First-principles data

| crystal | space group | system | method | distance from the Be atom to its nearest neighbour, P (charge -1) [Å] | displacement of the Be atom from the lattice site (charge -1) [Å] |
|---|---|---|---|---|---|
| cubic ordered In$_{0.25}$Al$_{0.75}$P | P$\bar{4}$3m | beryllium atom occupying an indium lattice site, ordered phase of the alloy | DD-RSH-CAM | 2.23 | 0.01 |